Computed values

Calculations on the rearranged defect that replaces one Al with N in PtAl (P213) with RPBE + defect scattering theory (remark: not checked against measurements; only the initial slope, as a whole at.% may add far less; may not be converged with the cell's size; less reliable, as a host atom has left its site; spin-orbit coupling would change it) yield a residual resistivity in the dilute limit of 185 μΩ cm per at.%.

With PBEsol + defect scattering theory, we obtain for interstitial H next to a vacancy of Ti in TiSi2 (Cmcm) (remark: not checked against measurements; another form may be the real one) a residual resistivity in the dilute limit (averaged over directions) of 71.3 μΩ cm per at.%.